Calculations on zinc blende GaN with B on 4.17% of the cation sites (stress-free, one quasi-random Ga46B2N48 cell) with r2SCAN+rVV10 (remark: not checked against measurements) yield a relative energy with respect to the wurtzite phase of 10.8 meV per formula unit. Calculations on zincblende ZnO with 8.33% Be cation substitution (fully relaxed, single Zn<sub>44</sub>Be<sub>4</sub>O<sub>48</sub> SQS) with r²SCAN (remark: not checked against measurements) yield a relative energy with respect to the wurtzite phase of 16.1 meV per formula unit. Calculations on Al<sub>0.67</sub>Sc<sub>0.33</sub>N, layered hexagonal, buckling suppressed by constraint, Ti dopant on 12.5% and compensating V<sub>cation</sub> on 4.17% of cation sites (fully relaxed, single Al<sub>24</sub>Sc<sub>16</sub>Ti<sub>6</sub>N<sub>48</sub> SQS) with r²SCAN (remark: not checked against measurements) yield a relative energy with respect to the wurtzite phase of 19.8 meV per formula unit. Calculations on Sb-doped rocksalt GaN with 8.33% of the cation sites substituted (fully relaxed, single Ga<sub>44</sub>Sb<sub>4</sub>N<sub>48</sub> SQS) with r2SCAN+rVV10 (remark: this method missed its lab check; a structure has almost no gap, so the k-mesh may be too coarse) yield a relative energy with respect to the wurtzite phase of 811.4 meV per formula unit. Calculations on rock-salt Al<sub>0.67</sub>Sc<sub>0.33</sub>N co-doped with 8.33 at.% Mg and 8.33 at.% Ti (cation basis) (fully relaxed, single Al<sub>24</sub>Sc<sub>16</sub>Ti<sub>4</sub>Mg<sub>4</sub>N<sub>48</sub> SQS) with r²SCAN (remark: the same calculation in r2SCAN+rVV10 missed its lab check) yield a relative energy with respect to the wurtzite phase of 46.4 meV per formula unit. With r2SCAN+rVV10, we obtain for planar-constrained hexagonal h-GaN with 4.17% of the cations replaced by Nd (fully relaxed, single Ga<sub>46</sub>Nd<sub>2</sub>N<sub>48</sub> SQS) (remark: not checked against measurements) a relative energy with respect to the wurtzite phase of 464.8 meV per formula unit. Calculations on layered hexagonal (held flat) Al0.75Sc0.25N with Ga on 16.7% of the cation sites (stress-free, one quasi-random Al28Sc12Ga8N48 cell) with r2SCAN+rVV10 (remark: not checked against measurements) yield a relative energy with respect to the wurtzite phase of 165.9 meV per formula unit. With HSE06 on r2SCAN+rVV10 geometries, we obtain for layered hexagonal (held flat) Al0.67Sc0.33N with Mg on 8.33% of the cation sites and O on 8.33% of the anion sites (stress-free, one quasi-random Al28Sc16Mg4N44O4 cell) (remark: not checked against measurements) a relative energy with respect to the wurtzite phase of 65.8 meV per formula unit. With r²SCAN, we obtain for layered hexagonal (held flat) AlN with Be on 12.5% of the cation sites and Si on 12.5% of the cation sites (stress-free, one quasi-random Al36Be6Si6N48 cell) (remark: not checked against measurements) a relative energy with respect to the wurtzite phase of 279.0 meV per formula unit. With r2SCAN+rVV10, we obtain for zinc blende Al0.67Sc0.33N with B on 4.17% of the cation sites (stress-free, one quasi-random Al30Sc16B2N48 cell) (remark: not checked against measurements) a relative energy with respect to the wurtzite phase of 110.4 meV per formula unit. Calculations on zincblende GaN with 25% Y cation substitution (fully relaxed, single Ga<sub>36</sub>Y<sub>12</sub>N<sub>48</sub> SQS) with r2SCAN+rVV10 (remark: not checked against measurements) yield a relative energy with respect to the wurtzite phase of 78.2 meV per formula unit. With HSE06 on r2SCAN+rVV10 geometries, we obtain for La-doped rocksalt Al<sub>0.67</sub>Sc<sub>0.33</sub>N with 8.33% of the cation sites substituted (fully relaxed, single Al<sub>28</sub>Sc<sub>16</sub>La<sub>4</sub>N<sub>48</sub> SQS) (remark: the same calculation in r2SCAN+rVV10 missed its lab check) a relative energy with respect to the wurtzite phase of 233.5 meV per formula unit. With LDA, we obtain for zinc-blende-type AlN alloyed with Zn and Si at cation fractions of 4.17% and 4.17%, respectively (fully relaxed, single Al<sub>44</sub>Zn<sub>2</sub>Si<sub>2</sub>N<sub>48</sub> SQS) (remark: not checked against measurements) a relative energy with respect to the wurtzite phase of 46.4 meV per formula unit. Calculations on rock salt Al0.75Sc0.25N with Gd on 4.17% of the cation sites (stress-free, one quasi-random Al34Sc12Gd2N48 cell) with r2SCAN+rVV10 (remark: this method missed its lab check) yield a relative energy with respect to the wurtzite phase of 217.8 meV per formula unit. Calculations on rock-salt GaN co-doped with 25 at.% Mg and 25 at.% Hf (cation basis) (fully relaxed, single Ga<sub>24</sub>Mg<sub>12</sub>Hf<sub>12</sub>N<sub>48</sub> SQS) with r²SCAN (remark: the same calculation in r2SCAN+rVV10 missed its lab check) yield a relative energy with respect to the wurtzite phase of 234.1 meV per formula unit. With r2SCAN+rVV10, we obtain for layered hexagonal (held flat) GaN with Mg on 12.5% of the cation sites and Ti on 12.5% of the cation sites (stress-free, one quasi-random Ga36Mg6Ti6N48 cell) (remark: not checked against measurements) a relative energy with respect to the wurtzite phase of 292.0 meV per formula unit. With HSE06 on r2SCAN+rVV10 geometries, we obtain for zinc blende Al0.75Sc0.25N with Hf on 8.33% of the cation sites and C on 8.33% of the anion sites (stress-free, one quasi-random Al32Sc12Hf4C4N44 cell) (remark: not checked against measurements) a relative energy with respect to the wurtzite phase of 141.5 meV per formula unit. With GGA-PBEsol, we obtain for layered hexagonal (held flat) GaN with Ca on 4.17% of the cation sites and Zr on 4.17% of the cation sites (stress-free, one quasi-random Ga44Ca2Zr2N48 cell) (remark: not checked against measurements) a relative energy with respect to the wurtzite phase of 387.2 meV per formula unit. With HSE06 on r2SCAN+rVV10 geometries, we obtain for Al<sub>0.67</sub>Sc<sub>0.33</sub>N in the zinc blende structure with calcium occupying 2.08% of the cation sites and oxygen 2.08% of the anion sites (fully relaxed, single Al<sub>31</sub>Sc<sub>16</sub>CaN<sub>47</sub>O SQS) (remark: not checked against measurements) a relative energy with respect to the wurtzite phase of 118.1 meV per formula unit. With LDA, we obtain for AlN:Mg,Zr (4.17 and 4.17 cat%, respectively), layered hexagonal structure with the layers fixed flat (fully relaxed, single Al<sub>44</sub>Mg<sub>2</sub>Zr<sub>2</sub>N<sub>48</sub> SQS) (remark: not checked against measurements) a relative energy with respect to the wurtzite phase of 144.7 meV per formula unit. With r2SCAN+rVV10, we obtain for GaN:Ca,Zr (8.33 and 8.33 cat%, respectively), layered hexagonal structure with the layers fixed flat (fully relaxed, single Ga<sub>40</sub>Ca<sub>4</sub>Zr<sub>4</sub>N<sub>48</sub> SQS) (remark: not checked against measurements) a relative energy with respect to the wurtzite phase of 340.0 meV per formula unit. Calculations on the planar-constrained layered hexagonal phase of Al<sub>0.75</sub>Sc<sub>0.25</sub>N with 8.33% of the cations replaced by Zn and 8.33% of the anions by O (fully relaxed, single Al<sub>32</sub>Sc<sub>12</sub>Zn<sub>4</sub>N<sub>44</sub>O<sub>4</sub> SQS) with GGA-PBEsol (remark: not checked against measurements) yield a relative energy with respect to the wurtzite phase of 97.6 meV per formula unit. Calculations on Zr-doped zinc-blende Al<sub>0.75</sub>Sc<sub>0.25</sub>N (12.5% of cation sites) with 4.17% compensating cation vacancies (fully relaxed, single Al<sub>28</sub>Sc<sub>12</sub>Zr<sub>6</sub>N<sub>48</sub> SQS) with GGA-PBEsol (remark: not checked against measurements) yield a relative energy with respect to the wurtzite phase of 152.0 meV per formula unit. With r²SCAN, we obtain for zincblende ZnO with 8.33% Sr cation substitution (fully relaxed, single Zn<sub>44</sub>Sr<sub>4</sub>O<sub>48</sub> SQS) (remark: not checked against measurements) a relative energy with respect to the wurtzite phase of 21.4 meV per formula unit.